{"compound": "TiTaN2", "space_group": "I41/amd", "system": "Pd migration by the vacancy mechanism, an ordered alloy, on N's site, paired with a vacancy of N", "method": "PBEsol on r²SCAN geometries", "remark": "the same calculation in r2SCAN missed its lab check; diffusion in real samples may be far faster", "activation energy of diffusion with equilibrium vacancies (against N2) [eV]": 4.97}
{"compound": "bilayer of H-WSeTe (Te-W-Se from the bottom) on H-WSeTe (Se-W-Te from the bottom) sliding from AbA BaB to AbA CbC stacking", "system": "stacking listed bottom to top, anions in uppercase", "method": "rev-vdW-DF2", "remark": "not checked against measurements; sensitive to the choice of valence shells", "interlayer binding energy (in AbA BaB stacking) [meV/Å²]": 24.51, "sliding barrier (out of AbA BaB stacking) [meV per unit cell]": 54.09, "sliding barrier per area (out of AbA BaB stacking) [meV/Å²]": 5.360, "sliding barrier (out of AbA CbC stacking) [meV per unit cell]": 0.52, "peak interlayer shear stress (out of AbA BaB stacking) [MPa]": 941}
{"compound": "periclase (MgO)", "system": "Ni substitutional on Mg (Ni_Mg), charge +1, spin 1/2, about D4h symmetry, nucleus: Ni with 6 O at 1.94 to 2.13 Å, part of the defect and with the most spin", "method": "DD-PBE0 on HSE06 geometries", "net spin on the atom (in its Voronoi cell) [electrons]": 1.002}
{"compound": "4H-SiC (space group P6₃mc) in which Tl replaces 2.78% of the C atoms (1.3×10²¹ cm⁻³)", "system": "neutral dopant in a periodic supercell, hexagonal site with 4 Si neighbors, undoped r2SCAN lattice parameters, 3m site symmetry, without SOC", "method": "r2SCAN", "remark": "not checked against measurements; another form is close in energy, and other methods may prefer it", "theoretical mean energy of the third-lowest majority-spin impurity band in the gap (above the valence band edge) [eV]": 1.89, "theoretical bottom of the third-lowest majority-spin impurity band in the gap (above the valence band edge) [eV]": 1.49, "theoretical top of the third-lowest majority-spin impurity band in the gap (above the valence band edge) [eV]": 2.18, "filling of the third-lowest majority-spin impurity band in the gap [%]": 82, "share on Tl of the third-lowest majority-spin impurity band in the gap [%]": 30, "share on Tl's neighbors of the third-lowest majority-spin impurity band in the gap [%]": 25}
{"compound": "HfZrO₄", "space_group": "Pc, no. 7", "system": "Al–F complex (Al_Zr–F_O), polar orthorhombic phase, Hf and Zr in alternate (001) planes, charge -1, spin 1/2, on the O site with 1 Hf and 2 Zr at a mean 2.11 Å, about C1 symmetry, nucleus: Zr with 6 O at 2.08 to 2.44 Å and 1 F at 2.47 Å, with the most spin", "method": "DD-PBE0 on HSE06 geometries", "net spin on the atom (in its Voronoi cell) [electrons]": 0.443}
{"compound": "InGaZnO₄ (amorphous, low density, 5.53 g/cm³)", "system": "O atom (neighbours Zn at 1.92 Å (which has 3 O), In at 2.07 Å (6 O), In at 2.14 Å (4 O); 2.65 Å from the defect) at an O vacancy with one H 2.2 Å away (charge -1; as H on metal; the missing O was bonded to 2 In and 1 Ga; the metals nearest to the vacant site are In at 1.4 Å, In at 1.9 Å, Ga at 2.9 Å, Zn at 3.0 Å and Ga at 3.1 Å)", "method": "HSE06 on r²SCAN geometries", "remark": "such values missed their lab check; a learned potential made the glass; it may ionize in a larger cell; metals trap two of the electrons, and in HSE06 such forms are almost never as stable as charge +1", "quadrupole coupling C_Q of ¹⁷O [MHz]": 4.61, "field-gradient asymmetry η": 0.43}
{"compound": "SiO₂ (amorphous, 4.1 surface OH per nm²)", "system": "C atom (in C2H5OSb; bonded to 2 H, O and C) of the adsorbed product of the step O-H* + O-Sb(OEt)2* → (O)2Sb(OEt)* + EtOH (earlier: Sb(OEt)3 binds at O-H and loses OEt as EtOH), surface coverage 0.69 nm⁻²", "method": "r²SCAN on r²SCAN+rVV10 geometries", "remark": "one small patch, and a learned potential made the glass; the surface is metastable, as it has a lower form; the product may have lower forms; less sure, as electrons probably drifted into a level that the hole pulls down", "Bader charge of C (with the core hole, counting its charge) [e]": -0.56, "adsorbate's gain of Bader electrons with the core hole (which overstates the charge transfer)": 0.11}
{"compound": "(10-10) face of AlN with all outermost Al singly NH₂-terminated and all outermost N singly H-terminated", "system": "reaction NH2* + H2O2 → OOH* + NH3 (surface group's replacement), simulation cell of area 0.93 nm²", "method": "transition-state theory on r²SCAN+rVV10", "remark": "not checked against measurements; other bonds change too", "log10 of the rate constant of crossing the barrier in s⁻¹ (from the adsorbed state, 300 °C)": 4.9, "log10 of the rate constant of crossing the barrier in s⁻¹ (from the adsorbed state, 400 °C)": 5.9}
{"compound": "GaAl₃P₄", "space_group": "P-43m, no. 215", "system": "interstitial W (Wᵢ), ordered phase of the alloy", "method": "r²SCAN with HSE06 band edges", "remark": "a lower state may be missing; a further charge may be stable", "lowest stable charge [e]": 0.00}
{"compound": "the reaction Al(N(CH3)2)3* → Al(N(CH3)2)2* + N(CH3)2* on Al/Ni-terminated NiAl(110) precovered with 3.0 CH2CHCH2 per nm²", "system": "1.64 nm² cell", "method": "harmonic transition-state theory on optB88-vdW//rev-vdW-DF2", "remark": "the same calculation in rev-vdW-DF2 missed its lab check on clean surfaces' barriers; the layer rearranges into a higher form than its reference, and a lower one may exist; may be too fast, as any rise to the separated fragments isn't counted", "log10 of the forward rate constant in s⁻¹ (200 °C)": 3.3, "log10 of the forward rate constant in s⁻¹ (300 °C)": 5.1, "log10 of the forward rate constant in s⁻¹ (400 °C)": 6.4, "log10 of the reaction probability per collision from the gas (300 °C, if the layer doesn't block it)": 0.0}
{"compound": "V₂AlC", "space_group": "P6₃/mmc, no. 194", "system": "Sb substitutional on vanadium (Sb_V)", "method": "r2SCAN", "magnetic moment of Sb [μB]": 0, "relaxation volume [Å³]": 9.7, "shortest Sb-C distance [Å]": 2.44, "shortest Sb-Al distance [Å]": 2.65, "shortest Sb-V distance [Å]": 2.91}
{"compound": "H₃PO₄-assisted hydrolysis of the Si-O bond in the SiH(CH₃)₂-OSiH₃ cluster model of a silylated oxide or low-k film, in aqueous solution", "system": "extra explicit waters: 3, etchant: 1 M, mechanism: associative", "method": "LC-ωPBE-D3(BJ)/SMD//B3LYP-D4", "remark": "this method missed its lab check; the change with temperature is unreliable", "log10 of the Eyring rate per bond in s⁻¹ (80 °C, 1 mol/L of etchant)": -2.3, "log10 of the Eyring rate per bond in s⁻¹ (160 °C, 1 mol/L of etchant)": -1.3}